DFT results

crystal & symmetry & case & theory & remark & result \\
\hline
orthorhombic Ag2CdSiSe4 & Pmn21 & - & DFT-r2SCAN & - & formation energy from the elements -0.45 eV atom⁻¹ \\
orthorhombic La2AlSi2 & Immm & - & DFT-PBEsol & - & compression modulus 76 GPa \\
orthorhombic LaNi3PtIn6 & Amm2 & - & DFT-PBEsol & - & formation energy from the elements -0.37 eV atom⁻¹ \\
monoclinic PbHfSiO5 & C2/c & -0.75% biaxial strain in the (100) plane & DFT-r2SCAN & doubtful & electron effective mass 1.38 m₀ \\